First-principles data

BaBS3 (P1) was studied in r²SCAN+rVV10 and r²SCAN, where its strongest infrared line wavenumber equals 951 1/cm, its intensity of the strongest infrared line equals 652 km/mol, its total infrared intensity equals 1739 km/mol and its ωLO,max equals 980 1/cm.